Calculated properties

Calculations on the gas-phase dissociative ionization e⁻ + MoF5(NHMe) → MoF5 + NHMe⁺ (rearranged) + 2 e⁻ with PBE0-D3(BJ)//ωB97X-D3(BJ) (remark: not checked against measurements) yield a 0 K thermochemical limit for the reaction of 8.20 eV.
Calculations on a C atom (in C3H9Si; bonded to 3 H and Si; one of 3 alike) of reacted SiMe3Cl (split into C3H9Si (on O) and Cl (on Mg)) on clean (100) surface of MgO (areal coverage of 0.71 per square nanometer) with r2SCAN ΔSCF on r2SCAN+rVV10 geometries (remark: not checked against measurements; other products may be lower) yield a C 1s binding energy shift relative to C bonded to 3 H and one Si in gas-phase SiMe3Cl of -1.45 eV, an initial-state part of the C 1s shift (relative to C bonded to 3 H and Si in gaseous SiMe3Cl) of -0.47 eV and a final-state (screening) part of the C 1s shift (relative to C bonded to 3 H and Si in gaseous SiMe3Cl) of -0.98 eV.
Calculations on the TMGa precursor adsorbed on a bare (10-10)-oriented GaN substrate (adsorbed without dissociation, 1.01/nm²) with r2SCAN+rVV10 (remark: not checked against measurements; at best metastable, as a reacted form is lower in r2SCAN+rVV10) yield an adsorption energy E_ads (negative = exothermic) of -1.68 eV.
Calculations on the reaction [C5H7O2]* + Hf(OtBu)4 → OtBu* + [C5H7O2]Hf(OtBu)3* (Hf(OtBu)4 = tetrakis(tert-butoxo)hafnium) at a full inhibitor layer of acetylacetone (enol) (bound by Hacac + OH* → C5H7O2* + H2O; 3.3 per nm²) on a-HfO2 with an OH site density of 6.7 sites/nm² (supercell area of 1.19 nm²) with HSE06-D3(BJ)//r2SCAN+rVV10 (remark: not checked against measurements; a product has no bond to the surface, and might desorb; one patch of a glass that a learned potential made) yield a reaction energy from the separated reactants to the adsorbed products of -0.86 eV.
Calculations on the reaction Ni(CO)4(g) + e⁻ → Ni(CO)3⁻(g) + CO(g) with B2GP-PLYP-D3(BJ)//ωB97X-D3(BJ) (remark: not checked against measurements; the double hybrid and the other functionals disagree; spin-contaminated) yield a 0 K thermochemical limit for the reaction of 0.78 eV.
Calculations on the reaction RhCp(CO)2* → RhCp(CO)* + CO* on Rh(111) precovered with 3.8 NH per nm² (1.57 nm² cell) with rev-vdW-DF2 (remark: this method missed its lab check on clean surfaces' barriers) yield an activation energy (Ea) relative to the adsorbed reactant state of 0.28 eV, an ETS − E(gas-phase reactant) of -2.60 eV and a transition-state destabilization relative to the clean surface, both energies referenced to the gas (positive = less stable) of 0.53 eV.
Calculations on the intrinsic-type stacking fault on the (111) plane of cubic cadmium(II) telluride in F-43m, no. 216 with LDA on r2SCAN geometries yield a fault energy per unit area of 14.4 mJ/m².
With ωB97M-V//ωB97X-D3(BJ), we obtain for the gas-phase reaction HfCpCl3 + Si(OSiH3)3 → HfCpCl2 + SiCl(OSiH3)3 (second reactant: a molecular model of an E′ centre, which is a threefold Si with an unpaired electron; surface modeled: silica) (remark: not checked against measurements; strong spin-orbit coupling is left out) an enthalpy barrier at 298 K with respect to the free reactants on the doublet potential energy surface of -1.3 kJ mol⁻¹.
With transition-state theory on r2SCAN+rVV10, we obtain for the reaction Si-O + HCl → Si-Cl + H-O of one molecule with one Si-O bond in organosilicate glass (SiCOH) with one methyl group to each Si (modelled as Si22C22O33H66) (at one 1.63 Å bond picked as typical, with the attacked Si bonded to 3 O and 1 C, and the leaving O to 2 Si at an angle of 133° to the bond) (remark: not checked against measurements; the glass is a bond-switching model; rough, as the saddle's unstable mode wasn't resolved; no tunnelling or back reaction) a log10 prefactor (s⁻¹, incl. ZPE term, 900 °C) of 11.8.
With rev-vdW-DF2, we obtain for Cu on S's site in free-standing monolayer 2H-MoS2 a preferred charge state when the Fermi level lies at the middle of the band gap of 0.00 e.
Calculations on a substitutional Ge impurity at the Zr site in monoclinic zirconium(IV) oxide (overall spin moment 0 μB when the defect charge is 0, 1 μB when it is -1) with r2SCAN meta-GGA (remark: one charge is never the lowest (negative U); the host also self-traps holes; such energies were too low in their lab check) yield a vertical luminescence energy for valence-band hole capture, initial defect charge -1 of 1.51 eV.
With r2SCAN with HSE06 band edges, we obtain for interstitial Au in C in Fd-3m (in the growth that favours it most, with chemical potentials relative to the elements of 0 eV for Au) (remark: a lower state may be missing; not converged with the cell's size; an unsure finite-size correction; the guest may have taken a host atom's site; not checked against measurements) an E_form at the VBM (q = +2) of 20.49 eV.
With a collision-limit estimate on PBE0-D3(BJ), we obtain for the gas-phase reaction YCp2F → YCp2 + F (remark: not checked against measurements) an upper-limit estimate of log10(k∞ / s⁻¹) at T = 200 °C of -54.6, an upper-limit estimate of log10(k∞ / s⁻¹) at T = 300 °C of -42.2 and an upper-limit estimate of log10(k∞ / s⁻¹) at T = 400 °C of -33.5.
Calculations on the gas-phase reaction MoCp2H2 + NH3 → MoCp2H(NH2) + H2 with ωB97M-V//PBE0-D3(BJ) (remark: not checked against measurements; the barrier from the reactants' complex may be much higher) yield an enthalpy of activation, ΔH‡, at T = 298 K for a single step, with separated reactants as the zero of enthalpy of 278.9 kJ mol⁻¹, a ΔG‡ (298 K, 1 bar), one step, relative to separated reactants of 318 kJ mol⁻¹, a ΔG‡ (500 K, 1 bar), one step, relative to separated reactants of 346 kJ mol⁻¹ and a ΔG‡ (700 K, 1 bar), one step, relative to separated reactants of 373 kJ mol⁻¹.
With RPBE//rev-vdW-DF2, we obtain for the reaction CHNH* → HCN* + H* on Mo/Si-terminated tetragonal MoSi2(110) an activation energy (Ea) relative to the adsorbed reactant state of 1.32 eV.
With rev-vdW-DF2, we obtain for the band of the rock of CH3 bonded to N (the highest in wavenumber of 3 such; 3 modes per cell) at the reacting site after the step N-H* + Hf(NMe2)4 → N-Hf(NMe2)3* + HNMe2 on AlN(10-10) slab with a single H adsorbed on every top-layer N and a single NH2 on every top-layer Al (simulation cell of 0.9 nm²) (remark: the product may have lower forms) a harmonic vibrational frequency (intensity-weighted average) of 1221 cm-1.
With r2SCAN on r2SCAN+rVV10 geometries, we obtain for the reaction Si-CH3 + HCl → Si-Cl + CH4 of one molecule with one Si-CH3 bond in hydrogenated amorphous silicon carbonitride (SiCN:H) with 39% H (modelled as Si36N22C28H54) (at the bond with the lowest transition state found) (remark: barely checked against measurements; the glass is a bond-switching model; probably about 0.2 eV too low, to judge by coupled cluster on molecules; a higher saddle may lie on the way) a barrier to reaction from the molecule's energetically most favourable state beside the bond of 0.86 eV.
With HISS, we obtain for substitutional N at the O site in a-InGaZnO with In:Ga:Zn = 1:1:4 (on a fourfold-coordinated O site with Zn (1.87, 1.92, 1.93 Å) and In (2.24 Å) neighbors in the pristine host) (remark: a learned potential made the glass; not checked against measurements, and a related check on crystals missed; one site in one model) an energy change on filling the oxygen vacancy from ½N2 (charge 0 before and -1 after, Fermi level at the conduction band edge, negative if favourable) of 0.47 eV and an energy change on filling the oxygen vacancy from ½N2 (charge +2 before and -1 after, Fermi level at the conduction band edge, negative if favourable) of -1.15 eV.
With r2SCAN meta-GGA, we obtain for Si replacing Al at the coincidence interface between Al3Sc(111) and Ru(0001) (one solute per 0.87 nm² of interface, lattice-matched at 3:13 surface cells with a 16.1° twist, mismatch strain of 2.7% and 2.7% taken up by Ru) (remark: this method missed its lab check; an idealized interface, with no sites tried inside the Ru; the conductor would break within itself first) a solute-induced change in the work of separation per solute atom in the Rice-Wang model, solute on the Al3Sc side after fracture (negative = embrittling) of -0.14 eV and a change in Griffith work of interfacial separation due to the solute, per unit area, solute on the Al3Sc free surface after cleavage of -0.03 J/m^2.
With r2SCAN+rVV10, we obtain for Si(110) with one H on every top Si atom after H→Br exchange of 4.8 per nm² (cell area 1.25 nm²) (remark: from a provisional projection) a pre-modification mean ICOHP of the Si-Si back bonds that survive, at surface Si that becomes bonded to 1 added Br of -5.56 eV and a back-bond strength as mean ICOHP after modification, intact Si–Si bonds of surface Si bonded to 1 added Br of -5.59 eV.
With RPBE-D3//r2SCAN+rVV10, we obtain for PH3 on a Ge(100)-(2×1) slab whose dimer atoms each carry one H (adsorbed without dissociation, 0.78/nm²) (remark: not checked against measurements) an adsorption energy E_ads (negative = exothermic) of -0.20 eV.
Calculations on a free-standing (100) film of 6 cation layers cut from β (C2/m) Ga2O3 (indexed on a 12.2 × 3.0 × 5.8 Å cell, at -2% biaxial strain, bare) with PBEsol on r2SCAN+rVV10 geometries (remark: not checked against measurements) yield a surface formation energy (mean of both faces, relative to the equally strained crystal) of 0.52 J/m^2, an energy relative to the bulk β (C2/m) phase without strain of 109.1 meV per cation, an energy of the equally strained crystal that it was cut from relative to the bulk β (C2/m) phase without strain of 17.7 meV per cation and a magnitude of the vacuum-level offset between the two faces of 0.00 eV.
With r2SCAN+rVV10, we obtain for SiH2(NMe2)2 adsorbed on bare W(110) (adsorbed without dissociation, 0.88/nm²) a sum of the net atomic Bader charges over the adsorbate of -0.59 e and a work function shift upon adsorption of -1.36 eV.
Calculations on the gas-phase reaction Mg(dmamp)2 → Mg(dmamp) + dmamp (dmamp: 1-dimethylamino-2-methyl-2-propoxo) with CCSD(T)//PBE0-D3(BJ) (remark: not checked against measurements; the program warned about an electronic state) yield a bond-breaking enthalpy at 298 K of 509.1 kJ mol⁻¹.